HSE06 on r²SCAN geometries predicts that a Ga atom (bonded to 4 O; 2.80 Å from the defect) at interstitial H (charge -1; as H on metal; nearest metals Zn at 1.6 Å, Zn at 1.8 Å, Ga at 2.8 Å, Ga at 3.0 Å and In at 3.1 Å) in amorphous InGaZnO4 (cooled at 3 K/ps) (remark: such values missed their lab check; a learned potential made the glass; usually not the lowest form at this charge) has a ⁷¹Ga quadrupolar coupling constant C_Q of 27.8 MHz.